DFT (PBEsol) run on Cd1 Se4 Te1 Zn4 (space group R3m, no. 160), +1.6% biaxial strain in the (11-20) plane (remark: without LO-TO splitting) finished: highest phonon wavenumber at q = 0 (without LO–TO splitting) = 222 1/cm
DFT (r2SCAN) run on SiCN2 (space group Pmn21), +3% biaxial strain in the (001) plane, other dimensions held finished: mean nearest-neighbour (NN) spacing = 1.561 angstrom, minimum first-shell coordination distance d_min of C = 1.472 angstrom, maximum first-shell bond length around carbon = 1.601 angstrom
DFT (PBEsol) run on As4 Be1 Hg1 Sn2 (space group I-42m, no. 121) (remark: without LO-TO splitting) finished: highest phonon wavenumber at q = 0 (without LO–TO splitting) = 496 1/cm
r2SCAN+rVV10 run on KVOBr3Cl (space group P1) finished: theoretical density = 3.616 g/cm³, mean nearest-neighbour (NN) spacing = 2.274 angstrom, unit-cell parameter b = 6.549 angstrom, average distance from the K site to its 14 nearest neighbors = 3.555 angstrom
DFT (PBEsol) run on Co1 Cu2 Ni3 Sn2 (space group Fmmm, no. 69), at 1.5 GPa finished: density of states within about 0.2 eV of the Fermi energy = 0.441 states/eV per atom
PET-OMat-S (machine-learned potential) run on Al3 Cu1 Ni1 Pt1 (space group P4mm, no. 99) finished: stiffness matrix element C44 = 89.22 GPa, Hill-averaged Poisson ratio = 0.371
DFT-LDA run on Pt2 S2 Se1 Te1 (space group Pm, no. 6), +0.75% shear strain between [010] and [100] finished: density of states within about 0.2 eV of the Fermi energy = 0.249 states/eV per atom
SCAN+rVV10 run on Ag1 Co2 Y1 (space group P4/mmm, no. 123) (remark: doubtful: it relaxed to a cell whose proportions differ from the given one's by over 8%) finished: average volume per atom = 16.7 Å³ per atom